Computed values

1. AsCsNa2 (space group #160): HSE volume per atom 37.2 Å³ per atom
2. Pt3Ta4 (space group #191): WC density of states within about 0.2 eV of the Fermi energy 0.597 states/eV per atom
3. Co3Ni2PdPt2 (space group #47), uniaxial strain ε = -1.2% along [001]: MACE-MPA-0 (machine-learned potential) volume per atom 12.9 Å³ per atom
4. fcc silver: GGA-PBEsol bulk modulus 119 GPa; vs observed: bulk modulus 104 GPa (fcc)
5. Al2Ga2N3As (space group P3m1), -3.6% uniaxial strain along [0001], other dimensions held: PET-OMat-S (machine-learned potential) total energy per atom referenced to zero strain 15.22 meV per atom, uniaxial stress (+ tensile, − compressive) -10.25 GPa
6. Ag3AuCa (space group #107), at the lattice parameters of CaAuCd3: GGA-PBEsol density of states within about 0.2 eV of the Fermi energy 0.406 states/eV per atom, arithmetic mean of the Voigt and Reuss shear moduli 14.36 GPa, Young's modulus E in the Hill approximation 38.38 GPa, second-order elastic constant C11 48.19 GPa, second-order elastic constant C12 28.58 GPa, second-order elastic constant C13 34.00 GPa
7. Co5Ta (space group #12): r²SCAN density 11.20 g/cm3, nearest-neighbor distance averaged over all atoms 2.448 Å, lattice constant a 8.039 Å, unit-cell parameter b 3.617 Å, c-axis length 5.103 Å, interaxial angle β in the conventional cell 108.1 °
8. Zr4FeN2 (space group Cmcm), spins ferromagnetic: r²SCAN (remark: doubtful) maximum local spin moment 1.360 Bohr magnetons